DFT results

At the HSE06 level, Pb6SeTe5 (C2/m) shows an average volume per atom of 33.7 Å3/atom. At the SOGGA level, Ni₂B (I4/mcm) (at 8 GPa) (remark: without LO-TO splitting) shows a top zone-centre optical mode of 544 cm⁻¹.